Simulation summary

RPBE gives N solute at the Σ5 (210)[001] STGB in bcc W (solute coverage of 1.11 nm⁻²) (remark: the same calculation in r2SCAN missed its lab check) an E$_{seg}$ at the most stable site (reference: most stable site in bulk W, negative = bound) of -2.76 eV. RPBE gives B diffusion along the coincidence interface of W(110) with N-terminated TiN(111) (14:13 supercell match, relative rotation 0.8°, with the strain (0.8% and -2.2%) applied to TiN) (remark: the same calculation in r2SCAN missed its lab check; an idealized interface) a segregation energy, E$_{seg}$, with respect to the most stable bulk site in W (negative for attraction) of -1.84 eV.